Calculated properties

Crystal & Symmetry & Case & Functional & Remark & Highest zone-center phonon [cm-1] \\
\hline
Cd$_{3}$Mg$_{2}$S$_{3}$Se$_{2}$ & R3m & under biaxial strain of -3% in the (0001) plane & r2SCAN & without LO-TO splitting & 376 \\
B$_{4}$GaTi$_{3}$ & Pmmm & - & PBEsol & without LO-TO splitting & 889 \\